First-principles data

HISS gives a (10-11)-oriented slab of Cr8Ru5 (≈8-Å-thick layer) a calculated electronic band gap of 0.00 eV.